First-principles data

At the r²SCAN+U level, the (100) surface of Sr2Co(PO4)2 (P21/c) (ending in half a plane of Sr2O2 over PO, from the bulk band edges) shows a valence band maximum below the vacuum level of 5.2 eV.

According to DFT (r2SCAN), a (011)-oriented surface of monoclinic K(H₂SO₄)(HSO₄) (P2₁/c) (2 O termination above H, from the bulk band edges) has a valence band maximum below the vacuum level of 7.9 eV.

At the hybrid DFT (HSE06) level, a (001)-oriented surface of triclinic Sr₄PtZr₃O₁₂ (strontium platinum zirconium oxide) (P1̄) (Sr₂O₂ termination above 2 O, from the bulk band edges) shows a valence band maximum below the vacuum level of 4.3 eV.

According to DFT (r2SCAN), the (100) orthorhombic NaCaAsO₄ surface (Pnma) (Ca termination above 2 O, from the bulk band edges) has a valence band maximum below the vacuum level of 5.3 eV.